First-principles data

Formula  Space group  System  Method  Result
ZrSi2N4  Cc, #9  -  GFN1-xTB (tight binding)  mean atomic volume 11.7 Å³/atom
Ba3MnSb2O9  C2/c, #15  -  r²SCAN  computed Eg sampled on the k-grid (possibly larger than the full-zone gap, set to 0 when less than 0.1 eV) 1.36 eV
Y2WO6  Cmce, #64  -  rSCAN  computed band gap 0.85 eV
Sn2Ge2SeTe3  -  two-dimensional crystal, +1.6% equibiaxial in-plane strain  LDA  hole eff. mass (directional harmonic avg.) 0.152 m₀; strain energy 4.136 meV/atom; average in-plane stress (tensile positive) 1.692 N/m